{"compound": "amorphous InGaZnO4 (cooled at 3 K/ps)", "system": "Ga atom (neighbours O at 1.81, 1.93, 1.97, 1.98 and 2.00 Å; nearest metal Zn at 3.09 Å; 3.71 Å from the defect) at interstitial H (charge +1; as a hydroxyl; nearest metals Zn at 2.4 Å, Zn at 2.5 Å, In at 2.7 Å, Ga at 2.7 Å and Zn at 2.8 Å)", "method": "HSE06 ΔSCF on r2SCAN geometries", "remark": "not checked against measurements; a learned potential made the glass; includes a lasting rearrangement of the glass; without the cell's charged background, about 0.2 eV higher per unit of positive charge", "core-level Ga 2p binding-energy shift (relative to its element's mean in the defect-free film) [eV]": -0.58}
{"compound": "β-gallium sesquioxide", "system": "Cl_{O}, charge +1, on the O site with 3 Ga at 1.84 to 1.94 Å, atom: Ga with 3 O at 1.80 to 1.81 Å and 1 Cl at 2.27 Å, 2.3 Å from the defect", "method": "HSE06 ΔSCF on r2SCAN geometries", "remark": "such values missed their lab check, which had only other elements", "core-level Ga 2p binding-energy shift (relative to the same site in the perfect crystal) [eV]": 0.97, "core-level Ga 2p binding-energy shift (relative to the mean over Ga's sites in the perfect crystal) [eV]": 1.02}